Calculated properties

Crystal	System	Method	Remark	Segregation energy from its most stable site in bulk Ru (negative if bound) (most stable site) [eV]
Ag at the Σ7 (21-30)[0001] symmetric tilt grain boundary in hcp Ru	1.64 solute atoms per nm²	RPBE	the same calculation in r2SCAN missed its lab check	-1.47